Calculated properties

r2SCAN+D3(BJ) gives a 2D slab of tin arsenide (SnAs) (R3m) (number of layers: 2) a mean nearest-neighbor separation of 2.631 Å, a thickness excluding van der Waals radii of 13.46 Å and an avg. interlayer spacing of 8.186 Å.
HSE predicts that Mg at the Na position in double perovskite NaLa₂RuO₆ (1 of 4 replaced) (remark: not the ground state; doubtful) has a calculated largest gap near EF of 1.422 eV.
r²SCAN gives BaIrPtS2O4 (C2) a density of states within about 0.4 eV of the Fermi energy of 0.349 states/eV per atom, a spin polarization ratio near the Fermi energy of -27.19 % and a maximum local spin moment of 1.219 Bohr magnetons.
r²SCAN gives N at the O position (site 1 of 2) in Na₃Ca₂TaO₆ (Fddd) (1 of 12 replaced) a ΔE_sub of 5.55 eV.
HSE12s predicts that the (110) surface of ScTi4Rh5 (P4/mmm) (8.4 Å film) has a work function φ of 4.21 eV.
r2SCAN+rVV10 predicts that Hf substituting for Pd (site 3 of 3) in vysotskite (PdS) (P42/m) (1 in 16) has a calculated largest gap near EF of 0.214 eV and a calculated electronic gap between occupied and empty levels of 0.000 eV. Measurements on undoped PdS (P42/m) find a band gap of 1.6 eV.
GGA-PBEsol gives Ge substituting for As (site 1 of 6) in GaAlAs2 (P1) (1 in 12) (remark: doubtful) a ΔE_sub of 1.54 eV.
GGA-PBEsol gives the (10-10) face of Sc₄AgCu₂Ga (R-3m) (film 6.7 angstroms in thickness) a density of states within about 0.2 eV of the Fermi energy of 0.986 states/eV per atom.
PBEsol+D3(BJ) gives the (100) surface of AgCuAl2Te4 (I-42m) (9.1 Å film) a calculated electronic band gap of 0.65 eV.
HSE predicts that Pb at the Nb position in rock salt niobium carbide (Fm-3m) (1 of 16 replaced) (remark: doubtful: it includes the strain energy of another functional's geometry) has a ΔE_sub of 8.23 eV.
r2SCAN+D3(BJ)-ATM gives N at the O position in calcium titanate (CaTiO₃) (R-3) (1 of 24 replaced) a calculated electronic gap between occupied and empty levels of 1.224 eV.
PBE0+SOC gives Cs₄BeAs₂ (R-3m) a stiffness matrix element C44 of 4.37 GPa, a Γ-point frequency of the computational cell's topmost phonon branch of 773.1 cm^-1, a Poisson's ratio (Hill) of 0.303, a longitudinal wave velocity of the polycrystalline aggregate of 2.392 km/s, a vt (polycrystal) of 1.272 km/s and a ΘD (elastic) of 120.2 K.
OFR2 gives La₆In₂NO (Fm-3m) a density of states within about 0.4 eV of the Fermi energy of 0.572 states/eV per atom.
HSE predicts that the (100) face of Cr₈N (P4₂/mnm) (film 4.1 angstroms in thickness) has a calculated electronic band gap of 0.00 eV.
HSEsol predicts that Hf₂CoSb (P2₁/m) has a calculated electronic band gap of 0.00 eV.
r²SCAN gives Co₆HfGe₄ (P-6m2) a volume of 12.6 A^3/atom.
r2SCAN+SOC gives the (101) face of TaSn₂ (I4/mcm) (film 10.8 angstroms in thickness) a γ_surf of 1.06 J m-2.
HSE predicts that neutral Y on the Sc site (site 3 of 5) in Y₃Sc₅N₈ (Pm) (32-atom supercell) has a calculated largest gap near EF of 0.893 eV and a calculated electronic gap between occupied and empty levels of 0.893 eV.
rVV10 gives a 2D slab of Hf₂VSnS₈ (P2/m) (number of layers: 2) a work function φ of 6.16 eV.
HSE gives a neutral vacancy on the O sublattice (site 1 of 2) in Mg₂FeTaO₆ (R3) (40-atom supercell) (remark: not the ground state) a calculated largest gap near EF of 1.341 eV, a calculated electronic gap between occupied and empty levels of 0.386 eV, a net magnetic moment of the simulation cell (spin only) of 18 Bohr magnetons and a maximum local spin moment of 4.142 Bohr magnetons.
HSE12s gives Zr2TaSe6 (R-3) a calculated electronic band gap of 0.00 eV.
GGA-PBEsol gives Zr substituting for Ti in Ti2TaSn (P42/mmc) (1 in 16) a density of states within about 0.4 eV of the Fermi energy of 1.375 states/eV per atom.
r²SCAN predicts that BaCaMg₂Bi₄ (Imma) has a formation energy of -0.70 eV per atom.
GGA-PBEsol gives the (111) surface of Y2FeGa6 (Fm-3m) (19.8 Å film) a calculated electronic band gap of 0.00 eV.